formula; space group; system; theory; remark; surface energy [J/m2]
Au2Ga2Sb; P-3m1; (01-12) surface; r2SCAN; perhaps lowered by a distortion; 0.4
magnesium chromate(VI) (MgCrO₄); C2/m; (110) surface plane, another cut, no spin; r2SCAN; -; 0.4
IrMnZr; Imma; (100) surface plane; r2SCAN; -; 2.2
Ga₃Co₂Fe₃; R3m; (011̄8) surface plane; r2SCAN; -; 1.6
Ag₃Ti; Pmmn; (011) surface plane; r2SCAN; -; 1.3
orthorhombic yttrium orthocobaltite; -; (301) surface plane, no spin; r2SCAN+rVV10; may be polar; 2.2
TaNaN₂; I4̄2d; (111) surface plane; r2SCAN; may be polar; 1.8
Al₄Co₂Fe; I4/mmm; (213) surface plane; r2SCAN; -; 2.2